Computed values

LDA + Kubo-Greenwood on PBEsol geometries gives C atoms dispersed at random in the lattice interstices of RuAl (space group Pm-3m) (concentration of 11.8 per 100 host sites, no thermal vibrations, isotropic average) (remark: not checked against measurements) an electrical resistivity in the T → 0 limit of 83.4 uOhm cm and a specific residual resistivity of the defects ρ0/c of 7.1 μΩ cm per % of sites.
LDA + Kubo-Greenwood on PBEsol geometries predicts that Si randomly substituted for W in WC (space group P-6m2) (6% of W sites, equivalent to 2.9 per 100 total lattice sites, no thermal vibrations, isotropic average) (remark: not checked against measurements) has an electrical resistivity in the T → 0 limit of 218 uOhm cm and a specific residual resistivity of the defects ρ0/c of 74 μΩ cm per % of sites.
LDA + Kubo-Greenwood on PBEsol geometries gives B randomly substituted for Si in CoSi2 (space group Fm-3m) (9% of Si sites, equivalent to 5.8 per 100 total lattice sites, no thermal vibrations, isotropic average) (remark: not checked against measurements; many defects may have changed form on relaxing) an electrical resistivity in the T → 0 limit of 133 uOhm cm and a specific residual resistivity of the defects ρ0/c of 23 μΩ cm per % of sites.
PBEsol + Kubo-Greenwood gives N atoms dispersed at random in the lattice interstices of NiSi (space group Pnma) (concentration of 3.1 per 100 host sites, no thermal vibrations, isotropic average) (remark: not checked against measurements; over 15% unsure, as the sampled cells differ; a cell changed shape, which a film might not allow) an electrical resistivity in the T → 0 limit of 61.5 uOhm cm and a specific residual resistivity of the defects ρ0/c of 20 μΩ cm per % of sites.
LDA + Kubo-Greenwood on PBEsol geometries predicts that randomly placed Al atoms on Mo sites in Mo2N (space group I41/amd) (12.0 per 100 lattice sites, or 18% of the Mo sites, atoms at rest, averaged over directions) (remark: not checked against measurements; the perfect host distorts too; even the perfect host changes shape in PBEsol, so it may not keep this structure) has an electrical resistivity in the T → 0 limit of 136 uOhm cm and a specific residual resistivity of the defects ρ0/c of 11 μΩ cm per % of sites.
PBEsol + Kubo-Greenwood gives Al randomly substituted for Zr in Al3Zr (space group I4/mmm) (D0_23 structure, 5.8 defects per 100 lattice sites, i.e. 23% of the Zr sublattice, static lattice, orientationally averaged) (remark: not checked against measurements) an electrical resistivity in the T → 0 limit of 104 uOhm cm and a specific residual resistivity of the defects ρ0/c of 18 μΩ cm per % of sites.
r2SCAN + Kubo-Greenwood on PBEsol geometries gives site-exchange disorder in Ni2Al3 (space group P-3m1) (long-range order parameter S = 0.00, with 1 fully ordered and 0 fully disordered, static lattice, directionally averaged) (remark: not checked against measurements; the lattice partly rebuilt itself on relaxing; a cell changed shape, which a film might not allow) an electrical resistivity in the T → 0 limit of 111 uOhm cm.
PBEsol + Kubo-Greenwood predicts that randomly placed Si atoms on Rh sites in Rh (space group Fm-3m) (2.9 per 100 lattice sites, atoms at rest, averaged over directions) (remark: not checked against measurements) has an electrical resistivity in the T → 0 limit of 10.4 uOhm cm and a specific residual resistivity of the defects ρ0/c of 3.6 μΩ cm per % of sites.
r2SCAN + Kubo-Greenwood on PBEsol geometries gives O atoms dispersed at random in the lattice interstices of TaSi2 (space group P6222) (concentration of 3.2 per 100 host sites, no thermal vibrations, isotropic average) (remark: not checked against measurements; the interstitials may not be on their most stable site; another site could change it twofold or more) an electrical resistivity in the T → 0 limit of 120 uOhm cm and a specific residual resistivity of the defects ρ0/c of 38 μΩ cm per % of sites.
r2SCAN + Kubo-Greenwood on PBEsol geometries gives H randomly substituted for N in TiN (space group Fm-3m) (12% of N sites, equivalent to 5.8 per 100 total lattice sites, no thermal vibrations, isotropic average) (remark: not checked against measurements) an electrical resistivity in the T → 0 limit of 67.7 uOhm cm and a specific residual resistivity of the defects ρ0/c of 12 μΩ cm per % of sites.
LDA + Kubo-Greenwood on PBEsol geometries gives Cl randomly substituted for Ir in IrAl (space group Pm-3m) (6% of Ir sites, equivalent to 2.8 per 100 total lattice sites, no thermal vibrations, isotropic average) (remark: not checked against measurements; spin-orbit coupling, which is left out, would probably raise it; many defects may have changed form on relaxing) an electrical resistivity in the T → 0 limit of 82.5 uOhm cm and a specific residual resistivity of the defects ρ0/c of 29 μΩ cm per % of sites.
PBEsol + Kubo-Greenwood predicts that randomly distributed Ta vacancies in Ta2N (space group P-3m1) (18% of Ta sites, equivalent to 12.1 per 100 total lattice sites, no thermal vibrations, isotropic average) (remark: not checked against measurements) has an electrical resistivity in the T → 0 limit of 221 uOhm cm and a specific residual resistivity of the defects ρ0/c of 18 μΩ cm per % of sites.
LDA + Kubo-Greenwood on PBEsol geometries predicts that Ta48Al12C40 in the amorphous state (prepared by melt quenching, static atoms) (remark: the same calculation in r2SCAN missed its lab check on glasses; some light atoms bonded to each other; one sample is partly crystalline; a learned potential made the glass) has a resistivity at 0 K of 202 uOhm cm.
PBEsol + Kubo-Greenwood gives randomly placed Si atoms on Ti sites in TiSi2 (space group Cmcm) (3.0 per 100 lattice sites, or 9% of the Ti sites, atoms at rest, averaged over directions) (remark: not checked against measurements; many defects may have changed form on relaxing) an electrical resistivity in the T → 0 limit of 90.2 uOhm cm and a specific residual resistivity of the defects ρ0/c of 30 μΩ cm per % of sites.
LDA + Kubo-Greenwood on PBEsol geometries gives Rh2Si in the amorphous state (prepared by melt quenching, static atoms) (remark: the same calculation in r2SCAN missed its lab check on glasses; a learned potential made the glass) a resistivity at 0 K of 142 uOhm cm.
r2SCAN + Kubo-Greenwood on PBEsol geometries predicts that site-exchange disorder in Al3Ni (space group Pnma) (long-range order parameter S = 0.00, with 1 fully ordered and 0 fully disordered, static lattice, directionally averaged) (remark: not checked against measurements; the lattice partly rebuilt itself on relaxing; a cell changed shape, which a film might not allow) has an electrical resistivity in the T → 0 limit of 86.7 uOhm cm.